DFT results

1. YbIn(110) (Pm-3m) on a Cs2PtC2(10-10) (P-3m1) substrate: r2SCAN+rVV10 (remark: this method failed a lab check: work of separation) work of separation per unit area 0.44 J m⁻²
2. SiO2(001) (P4_12_12) on a Zr3GeO8(001) (I-42m) substrate: r2SCAN+rVV10 work of separation per unit area 2.83 J m⁻², shortest interatomic distance across the interface 1.65 Å, interface dipole potential step ΔV 1.06 eV
3. InNbO4(110) (P2/c) on a BN(110) (F-43m) substrate: r2SCAN+rVV10 work of separation per unit area 1.83 J m⁻², shortest interatomic distance across the interface 1.49 Å, interface dipole potential step ΔV -1.40 eV
4. Pt(001) on KTaO3(110) (cubic perovskite structure): r2SCAN+rVV10 (remark: this method failed a lab check: a work of adhesion's change between two substrates) interface separation energy 1.12 J m⁻², effective work of adhesion min(W_sep, 2γ_metal) 1.12 J m⁻², wetting angle θ 124 °
5. Fm-3m Co2MnSi(211) on Fddd TiSi2(001): r2SCAN+rVV10 work of separation per unit area 4.39 J m⁻², shortest interatomic distance across the interface 2.24 Å, contact potential difference Φ(Co2MnSi) − Φ(TiSi2) 0.67 eV
6. Fd-3m CoCr2O4(100) on Cmcm SnSe(010): r2SCAN+rVV10 work of separation per unit area 0.95 J m⁻², shortest interatomic distance across the interface 2.18 Å, interface dipole potential step ΔV 0.50 eV
7. C(0001) (P6_3/mmc) on a Cu2GeSe3(010) (Cc) substrate: r2SCAN+rVV10 (remark: this method failed a lab check: work of separation) work of separation per unit area 0.24 J m⁻²
8. Pt(111) coating on Hf-terminated orthorhombic perovskite-structured SrHfO3(010): r2SCAN+rVV10 (remark: this method failed a lab check: a work of adhesion's change between two substrates) interface separation energy 1.46 J m⁻², effective work of adhesion min(W_sep, 2γ_metal) 1.46 J m⁻², wetting angle θ 108 °
9. Imma Zn2SnO4(010) [spinel (110)] on P3121 Te(10-10): r2SCAN+rVV10 work of separation per unit area 0.81 J m⁻², shortest interatomic distance across the interface 2.15 Å, interface dipole potential step ΔV -0.02 eV
10. Ag(111) coating on HfO2(001) (baddeleyite type): r2SCAN+rVV10 (remark: this method failed a lab check: a work of adhesion's change between two substrates) interface separation energy 0.80 J m⁻², effective work of adhesion min(W_sep, 2γ_metal) 0.80 J m⁻², wetting angle θ 111 °
11. AgAlSe2(101) (I-42d) on a Rh2S3(100) (Pbcn) substrate: r2SCAN+rVV10 work of separation per unit area 0.74 J m⁻², shortest interatomic distance across the interface 2.51 Å, interface dipole potential step ΔV 0.07 eV
12. CaO2(001) (I4/mmm) on a NiBr2(0001) (R-3m) substrate: r2SCAN+rVV10 work of separation per unit area 0.32 J m⁻², shortest interatomic distance across the interface 3.22 Å, interface dipole potential step ΔV 0.00 eV
13. Zr2Si(001) (I4/mcm) on a SrCaSi(100) (Pnma) substrate: r2SCAN+rVV10 (remark: this method failed a lab check: work of separation) work of separation per unit area 1.41 J m⁻²
14. CuBSe2(101) (I-42d) on a GeSe(100) (Pnma) substrate: r2SCAN+rVV10 work of separation per unit area 0.54 J m⁻², shortest interatomic distance across the interface 2.38 Å, interface dipole potential step ΔV 0.38 eV
15. Pd(001) on Mo-ended SrMoO3(001) (cubic perovskite structure): r2SCAN+rVV10 interface separation energy 2.29 J m⁻², effective work of adhesion min(W_sep, 2γ_metal) 2.29 J m⁻², wetting angle θ 85 °, interface spacing 2.16 Å
16. Ga2Te5(100) (I4/m) on a TlSbTe2(0001) (R-3m) substrate: r2SCAN+rVV10 work of separation per unit area 0.36 J m⁻², shortest interatomic distance across the interface 3.24 Å, interface dipole potential step ΔV 0.62 eV